Compound	System	Method	Remark	Result
dissociation of adsorbed CH$_3$CHC into adsorbed CH$_2$CHC and H on Rh(211)	-	r2SCAN+rVV10//rev-vdW-DF2	not checked against measurements; the slab's lower magnetic state isn't used	reaction energy with each species adsorbed separately -0.45 eV
a-Si$_3$N$_4$ with an areal density of 4.3 per nm² for NH$_2$ and 4.3 per nm² for NH	reaction C5H9O2* + H2O → tBuCOOH + OH* at a full inhibitor layer of pivalic acid (bound by tBuCOOH + NH2* → C5H9O2* + NH3; 3.4 per nm²), lateral cell area: 1.16 nm²	HSE06-D3(BJ)//r2SCAN+rVV10	r2SCAN+rVV10 missed its lab check on layers' densities and losses; its edge-sharing tetrahedra may be unusually reactive; one patch of a glass that a learned potential made; the slab has a lower form	ΔE$_r$ for forming the adsorbed products from the non-interacting reactants -0.85 eV; overall energy change of reaction from isolated reactants to isolated products 0.06 eV; reaction energy for desorption of the gaseous product 0.91 eV
reaction MoH2Cp2* + H* → MoH2(Cp)* + CpH* on Mo(110)	-	rev-vdW-DF2	this method puts whole depositions too far uphill	reaction energy with each species adsorbed separately -1.28 eV
Ru(0001) with 4.0 F per nm² on its terrace	etch step *RuF + *F → RuF2(g) (the Ru is an adatom, and takes F from the terrace), 1.01 nm² cell	rev-vdW-DF2//r2SCAN+rVV10	not checked against measurements; the open-shell product is less sure	reaction energy including product desorption 4.37 eV; desorption energy of the gaseous reaction product 4.03 eV; energy cost of releasing the gaseous product from its lowest adsorbed form found 4.18 eV
CHOH(ads) → HCO(ads) + H(ads) on Al-terminated θ-phase CuAl$_2$(001)	-	r2SCAN+rVV10//rev-vdW-DF2	not checked against measurements	reaction energy with each species adsorbed separately -0.23 eV
bond-breaking step that turns adsorbed PF$_2$ into adsorbed PF plus fluorine adatom on Co/Si-terminated CoSi(100)	-	RPBE//rev-vdW-DF2	not checked against measurements	reaction energy with each species adsorbed separately -0.38 eV
bond scission in adsorbed CH$_3$CH$_2$CH$_2$ yielding CH$_3$CHCH$_2$* + H* on the Ni/Si termination of NiSi(010) (Miller indices for b < a < c)	-	r2SCAN+rVV10//rev-vdW-DF2	not checked against measurements	reaction energy with each species adsorbed separately -0.62 eV
pristine amorphous InGaZnO$_4$	etch step COF2(g) → COF (on 1 Ga and 1 O) + F (on 2 Zn) (COF2 breaking its C-F bond), periodic slab with a lateral area of 1.16 nm²	r2SCAN+rVV10	not checked against measurements; one patch of a glass that a learned potential made	ΔE (separated reactants → product) -1.94 eV
a-Al$_2$O$_3$ slab with 7.2 surface OH per nm²	reaction O-H* + Mo(NtBu)2(NMe2)2 → O-Mo(NtBu)2(NMe2)* + HNMe2 (Mo(NtBu)2(NMe2)2 = bis(tert-butylimido)bis(dimethylamido)molybdenum) at a full inhibitor layer of acetylacetone (enol) (bound by Hacac + OH* → C5H7O2* + H2O; 3.6 per nm²), less one molecule per cell,, lateral cell area: 1.11 nm²	HSE06-D3(BJ)//r2SCAN+rVV10	not checked against measurements; one patch of a glass that a learned potential made; the slab has a lower form	ΔE$_r$ for forming the adsorbed products from the non-interacting reactants 0.59 eV; overall energy change of reaction from isolated reactants to isolated products 0.54 eV
the reaction HCl* → Cl* + H* on Si-terminated CoSi2(111) precovered with 5.4 SiCl per nm²	1.12 nm² cell	r2SCAN+rVV10//rev-vdW-DF2	not checked against measurements	reaction energy with each species adsorbed separately -0.95 eV
the reaction NbH2Cp2* → NbHCp2* + H* on Si-terminated NbSi2(10-12)	-	r2SCAN+rVV10//rev-vdW-DF2	this method puts whole depositions too far uphill	reaction energy with each species adsorbed separately -0.03 eV
a-SiO$_2$ slab with 4.1 surface OH per nm²	reaction [C2H3O2]* + HfCp2Me2 → Me* + [C2H3O2]Hf(C5H5)2Me (HfCp2Me2 = bis(cyclopentadienyl)dimethylhafnium) at a full inhibitor layer of acetic acid (bound by AcOH + OH* → C2H3O2* + H2O; 3.4 per nm²), lateral cell area: 1.45 nm²	optB88-vdW//r2SCAN+rVV10	not checked against measurements; one patch of a glass that a learned potential made; the separated products may be too high; the slab has a lower form	overall energy change of reaction from isolated reactants to isolated products -0.88 eV
elementary step SiCl$_3$N(CH$_3$)$_2$* → SiCl$_2$N(CH$_3$)$_2$* + Cl* on Si-terminated MoSi$_2$(10-11) (hexagonal phase)	-	r2SCAN+rVV10//rev-vdW-DF2	not checked against measurements	reaction energy with each species adsorbed separately -1.31 eV
scission of surface-bound CCO into surface-bound CO and a carbon adatom on Ir(211)	-	RPBE//rev-vdW-DF2	not checked against measurements	reaction energy with each species adsorbed separately -1.28 eV
otherwise H-covered Si(001)-2×1	reaction PH2* + H* → PH* + H2(g) (elimination from an adsorbed fragment; the group's H leaves with the other site's H, and its P atom bonds to that site) at the two atoms of one dimer (Si-PH2 and Si-H), 2.36 nm² cell	HSE06-D3(BJ)//r2SCAN+rVV10	not checked against measurements	ΔE$_{rxn}$ (separated products) 1.22 eV; reaction energy to the adsorbed products, before desorption 1.13 eV; energy cost of desorbing the gaseous product from the surface 0.09 eV
CCC* → C2* + C* on Al/Co-terminated CoAl(110)	-	RPBE//rev-vdW-DF2	not checked against measurements; the program warned about an electronic state	reaction energy with each species adsorbed separately 0.23 eV